With r2SCAN+rVV10, we obtain for a film of tetragonal tantalum arsenide (101) on monoclinic boron carbide (010) (remark: this method failed a lab check: work of separation) an ideal work of separation of 2.85 J m-2.